DFT results

Q: What does r2SCAN+rVV10 give for the reaction [C4H7O2]* + HfCl4 → Cl* + [C4H7O2]HfCl3* at a full inhibitor layer of butanoic acid (bound by nPrCOOH → C4H7O2* + ½ H2; 6.1 per nm²) on clean (111) facet of Cu (1.48 nm² cell)?
A: The Bader net atomic charge of the reacting Cu at the saddle point is 0.16 e, the Bader net atomic charge of the reacting O at the saddle point is -1.29 e, the Bader net atomic charge of the reacting Hf at the saddle point is 2.58 e and the Bader net atomic charge of the reacting Cl at the saddle point is -0.64 e.